Calculated properties

diamond cubic Si, substitutional indium dopant (InSi), charge -1, defect conc. 1E20 cm-3, w/o free-carrier scattering by r2SCAN + T-matrix and Boltzmann transport (remark: this method missed its lab check on dopants that give free carriers) → κ$_{lat}$(200 K) 102 W/(m K), κ$_{lat}$(400 K) 58.1 W/(m K), κ$_{lat}$(600 K) 41.6 W/(m K)
freestanding (-101)-oriented monoclinic HfO$_{2}$ (P21/c) thin film with a thickness of 8 cation layers, surface loading of 4 H$_{2}$O for every 35 Å² of each face by r2SCAN+rVV10 (remark: not checked against measurements) → percentage change from bulk in the separation of cation layers 1 and 2 (labelled from the surface inwards, mean of upper and lower faces) -3.7 %, percentage change from bulk in the separation of cation layers 2 and 3 (labelled from the surface inwards, mean of upper and lower faces) 1.3 %, percentage change from bulk in the separation of cation layers 3 and 4 (labelled from the surface inwards, mean of upper and lower faces) 0.2 %, percentage change from bulk in the separation of cation layers 4 and 5 (labelled from the surface inwards, mean of upper and lower faces) -0.2 %
α-cristobalite SiO2(101) with 4.9 single silanols per nm², reaction O-WF5* + NH3 → O-WF4(NH2)* + HF (co-reactant's ligand exchange; following O-H* + WF6 → O-WF5* + HF; the grafted W is bonded to one O of the surface), 1.63 nm² cell by RPBE//r2SCAN+rVV10 (remark: not checked against measurements) → adsorption energy before reaction (negative if bound) -0.04 eV, reaction energy at the most stable site found, from separated reactants to separated products 0.55 eV
amorphous Al$_{2}$O$_{3}$ with 7.2 OH per 100 Å² of surface, iodoethane adsorbed, at a gas pressure of 10 Pa, in a 1.11 nm² simulation cell by transition-state theory on ωB97M-V//r2SCAN+rVV10 (remark: not checked against measurements; one patch of a glass that a learned potential made; the slab has a lower form) → log10 θ$_{mol}$,eq (fractional, non-reactive) at 250 °C -6.4
polar orthorhombic (Pca21) HfO$_{2}$ with Ni on 3.12% of the cation sites and compensating vacancies on 1.56% of the O sites, 0 GPa, Hf$_{31}$NiO$_{63}$ quasirandom supercell, single configuration, single domain, 1-axis on the long axis, 3-axis on the polarization vector as defined from cubic fluorite by DFT (LDA) (remark: not checked against measurements) → elastic stiffness constant C$_{11}$ 405 GPa, elastic stiffness constant C$_{22}$ 399 GPa, elastic stiffness constant C$_{33}$ 394 GPa, elastic stiffness constant C$_{23}$ 138 GPa, elastic stiffness constant C$_{13}$ 133 GPa, elastic stiffness constant C$_{12}$ 163 GPa
monoclinic Cs$_{3}$Cu$_{8}$Se$_{6}$ (space group No. 12), r2SCAN-optimized geometry with lattice parameters b < c < a by PBEsol + Boltzmann transport with a constant mean free path (remark: not checked against measurements) → three-axis-averaged transverse orbital Δρ/ρ(0) at Bℓ = 100 T nm (ℓ the mean free path) 2.8 %, three-axis-averaged transverse orbital Δρ/ρ(0) at Bℓ = 1000 T nm (ℓ the mean free path) 66 %, orbital Δρ/ρ (B ∥ I, three-axis average, Bℓ = 100 T nm) 2.4 %, orbital Δρ/ρ (B ∥ I, three-axis average, Bℓ = 1000 T nm) 49 %
[MnCl(H$_{2}$O)$_{5}$]²⁺ in aqueous solution, octahedral geometry, quintet state by ωB97M-V/SMD//B3LYP-D4 with no outer waters → Mn–Cl Wiberg bond index 0.72, lowest Mn–OH2 Wiberg bond index 0.18, highest Wiberg bond index (WBI) between Mn and a coordinated water molecule 0.31
Ir self-diffusion along the coincidence interface of Ir(111) with two sheets of graphene, commensurate 13:16 surface cells, θ = 13.9°, ε(graphene) = -0.5%, -0.5% by rev-vdW-DF2 (remark: the same calculation in r2SCAN missed its lab check; an idealized interface) → energy required to form an Ir vacancy 1.26 eV, iridium self-interstitial formation energy 1.05 eV
gaseous SI2, name: sulfur diiodide by binary-encounter-Bethe (BEB) theory on Hartree-Fock orbitals with an ωB97M-V threshold (remark: not checked against measurements) → total electron-impact ionization cross section Q$_{ion}$(10 eV) 0.314 Å², total electron-impact ionization cross section Q$_{ion}$(12 eV) 1.55 Å², total electron-impact ionization cross section Q$_{ion}$(15 eV) 3.99 Å², total electron-impact ionization cross section Q$_{ion}$(20 eV) 7.59 Å², total electron-impact ionization cross section Q$_{ion}$(30 eV) 11.5 Å², total electron-impact ionization cross section Q$_{ion}$(50 eV) 13.8 Å²
orthorhombic RhBi$_{3}$ (space group No. 62), geometry optimized at the r²SCAN level, axis convention b < a < c by r2SCAN + spin-orbit coupling + Boltzmann transport with a constant mean free path (remark: the same calculation in r2SCAN missed its lab check; without dispersion, so weakly bound layers or chains may lie too far apart; the mean Hall coefficient's sign depends on the scattering that is assumed; so anisotropic that a polycrystal's value can lie far from the mean) → initial slope dρ_H/dB of the ordinary Hall resistivity for B ∥ a at 295 K (negative if electron-like) -0.181 ×10⁻¹⁰ m³/C, initial slope dρ_H/dB of the ordinary Hall resistivity for B ∥ b at 295 K (negative if electron-like) 1.13 ×10⁻¹⁰ m³/C, normal Hall coefficient at 295 K in a weak magnetic field parallel to c (negative for n-type conduction) 0.414 ×10⁻¹⁰ m³/C, orientation-averaged normal Hall coefficient at 295 K (low field, negative for n-type conduction) 0.455 ×10⁻¹⁰ m³/C
amorphous InGaZnO4 of low density (4.75 g/cm³), O atom (neighbours In at 2.07 Å (which has 5 O), In at 2.18 Å (4 O), In at 2.25 Å (5 O), In at 2.44 Å (6 O); 3.7 Å from the defect) at interstitial H (charge -1; as H on metal; nearest metals In at 1.7 Å, Zn at 3.2 Å, Ga at 3.4 Å, Ga at 3.7 Å and Zn at 3.8 Å) by r2SCAN ΔSCF (remark: not checked against measurements; a learned potential made the glass; usually not the lowest form at this charge; without the cell's charged background, about 0.2 eV higher per unit of positive charge) → XPS chemical shift ΔE$_{b}$ of the O 1s level relative to its mean in the defect-free film -0.52 eV
rhombohedral InGaZnO$_{4}$ (R3m) with Hf substituting for 25% of the In (3.1×10²¹ dopants per cm³), Ga and Zn on separate crystal planes, periodically arranged neutral dopants, cell fixed to the undoped r2SCAN one, spin-orbit interaction omitted by LAK on r2SCAN geometries (remark: not checked against measurements) → Fermi energy measured from the bottom of the conduction band for rigid filling of the undoped host bands with as many electrons 1.952 eV, rigid-band density of states at the Fermi level of the undoped host at the same electron concentration 3.4e+21 per eV per cm³
Ga–Ir pair (neutral atoms, isolated), lowest electronic state found, classical scattering, repulsive part of the potential, vs. center-of-mass energy by scalar-relativistic r2SCAN (remark: not checked against measurements) → momentum-transfer cross section at 100 eV 4.52 Å², momentum-transfer cross section at 300 eV 2.93 Å², momentum-transfer cross section at 1000 eV 1.67 Å², momentum-transfer cross section at 3000 eV 0.944 Å²
non-crystalline In–Ga–Zn oxide with [In]:[Ga]:[Zn] = 4:1:1, O atom (bonded to 2 In and 2 Ga; 3.85 Å from the defect) at an O vacancy (charge +2; the missing O was bonded to 4 In; nearest metals In at 2.3 Å, In at 2.3 Å, In at 2.5 Å, In at 2.6 Å and Ga at 3.7 Å) by DFT-r2SCAN (remark: such values missed their lab check; a learned potential made the glass; the sign means little, as η is near 1) → electric quadrupole coupling constant C_Q of the O-17 nucleus -2.57 MHz, quadrupole asymmetry parameter η 0.90
a shorted capacitor of polar (Pca21) Hf0.5Zr0.5O2 (111) between Rh(111) electrodes, 6 cation planes thick, ordered alloy, fcc Rh strained to fit the film, abrupt single-domain model, polarization counted from cubic fluorite, at the interface that the polarization points away from by r2SCAN+rVV10 (remark: not checked against measurements) → number of contacts per unit area between film Hf and electrode Rh atoms 15.5 per nm², d$_{min}$(Hf_film–Rh_electrode) 2.94 Å, avg. contact length, film Hf to electrode Rh 3.39 Å
hydroxylated monoclinic ZrO2(-111), with 4.5 bridging OH per nm², loss peak (mostly the O-H stretch of OH bonded to two Zr; the lower in wavenumber of 2 such) in the infrared difference spectrum (after less before, reacting groups only, field normal to the surface, 20 cm-1 line width) of the step O-H* + MoO2Cl2 → O-MoO2Cl* + HCl, 1.3 nm² cell by r2SCAN+rVV10 (remark: such values missed their lab check in r2SCAN+rVV10; the product may have lower forms) → ω$_{harm}$ 3746 cm⁻¹
the reaction N2H4* → 2 NH2* on Ir(111) precovered with 3.9 NH per nm², 1.03 nm² cell by harmonic transition-state theory on rev-vdW-DF2 (remark: this method missed its lab check on clean surfaces' barriers; the layer has a lower arrangement that the search missed; the search may have missed a lower arrangement of the layer) → log₁₀ of the forward rate constant k$_{f}$ (s⁻¹) at 200 °C 8.9, log₁₀ of the forward rate constant k$_{f}$ (s⁻¹) at 300 °C 9.5, log₁₀ of the forward rate constant k$_{f}$ (s⁻¹) at 400 °C 9.9, log10 of the reverse rate constant in s⁻¹ at 300 °C, per site at unit coverages 2.9
aqueous-phase conversion of [MoO$_{3}$(C$_{2}$H$_{4}$NO$_{2}$)(H$_{2}$O)]⁻ to [MoO$_{3}$(C$_{2}$H$_{4}$NO$_{2}$)(C$_{2}$H$_{5}$NO$_{2}$)]⁻ by C$_{2}$H$_{5}$NO$_{2}$ with release of H$_{2}$O, ligand, in any protonation state: glycinate by ωB97M-V/SMD//B3LYP-D4 with 12 explicit outer waters plus a DLPNO-CCSD(T) correction found without them (remark: not checked against measurements, and ωB97M-V/SMD's mean absolute error on binding constants is 1.8 log units) → log10 equilibrium constant (25 °C) -0.3
β-Si$_{3}$N$_{4}$ (space group No. 176), oxygen at the nitrogen position complexed with a silicon-on-nitrogen antisite (ON–SiN), charge 0, on the N site with 3 Si at 1.73 to 1.74 Å, atom: N with 3 Si at 1.72 to 1.75 Å, 2.8 Å from the defect by r2SCAN ΔSCF (remark: such values missed their lab check) → N 1s XPS chemical shift vs. the equivalent site in the defect-free crystal 0.31 eV, N 1s XPS chemical shift vs. the mean of all nitrogen sites in the defect-free crystal 0.41 eV, initial-state N 1s binding-energy shift with respect to the corresponding site in the pristine crystal 0.31 eV, core-hole screening component of the nitrogen 1s XPS chemical shift vs. the same crystallographic site in the defect-free crystal 0.00 eV
gaseous Ga(NHMe)2, name: bis(methylamido)gallium by ωB97M-V//ωB97X-D3(BJ) (remark: not checked against measurements) → electron affinity (adiabatic) 1.58 eV
the gas-phase reaction MoOF4 + Si(OOH)(OSiH3)3 → Mo(OOSi(OSiH3)3)(OH)F4, second reactant: a molecular model of a hydroperoxide; surface modeled: silica by transition-state theory with Eckart tunneling on ωB97M-V//ωB97X-D3(BJ) (remark: not checked against measurements; another of the model's groups binds in the highest saddle, which may lie too low) → log10 of the high-pressure-limit rate constant (cm³ molecule⁻¹ s⁻¹) at 100 °C -28.8, log10 of the high-pressure-limit rate constant (cm³ molecule⁻¹ s⁻¹) at 200 °C -26.4, log10 of the high-pressure-limit rate constant (cm³ molecule⁻¹ s⁻¹) at 300 °C -24.8, log10 of the high-pressure-limit rate constant (cm³ molecule⁻¹ s⁻¹) at 400 °C -23.5
clean Mo(110) surface, reaction HfCl4 → HfCl3* + Cl* at a full inhibitor layer of 3-hexyne (bound by hexyne → C6H9* + ½ H2; 3.3 per nm²), less one molecule per cell,, supercell area of 1.54 nm² by r2SCAN+rVV10 → Bader charge on the reacting Hf atom in the transition state 1.99 e, Bader charge on the reacting Cl atom in the transition state -0.65 e
CaF2 (space group Fm-3m), fluorite-type structure, in tension along [111], other stresses relaxed by DFT-r2SCAN → dilatation at 1% applied strain in tension 0.4 %, dilatation at 2.5% applied strain in tension 0.9 %, dilatation at 5% applied strain in tension 1.8 %, dilatation at 7.5% applied strain in tension 2.8 %, dilatation at 10% applied strain in tension 3.9 %
reaction Rh(Me-amd)(CO)2* → Rh(CH3NC(CH3)NCH2)(CO)2* + H* on Rh(111), Me-amd: N,N'-dimethylacetamidinate by optB88-vdW//rev-vdW-DF2 (remark: the same calculation in rev-vdW-DF2 missed its lab check) → forward activation barrier from the adsorbed reactant 0.71 eV, apparent activation energy relative to the gas-phase reactant -2.80 eV